Q: What does hybrid DFT (HSE06) give for O interstitial near SiO2 on polar-face 4H-SiC (0.7 Å into the amorphous SiO2 from interface 1, the Si face, (0001), of 4H-SiC against SiO2, bonded to 1 C + 1 Si at charge +2, bonded to 1 Si at charge -2) (remark: one site in one model; one charge is only metastable; this method missed its lab check)?
A: The (0/-1) charge transition level above the VBM of 4H-SiC is 3.93 eV, the 0/-1 transition level below the CBM of 4H-SiC is -0.79 eV, the defect level (0/-1) above E_V of a-SiO2 is 6.14 eV, the thermodynamic transition level (0/-1), energy below the conduction band minimum of amorphous SiO2 is 1.33 eV, the (0/-2) charge transition level above the VBM of 4H-SiC is 3.60 eV and the 0/-2 transition level below the CBM of 4H-SiC is -0.47 eV.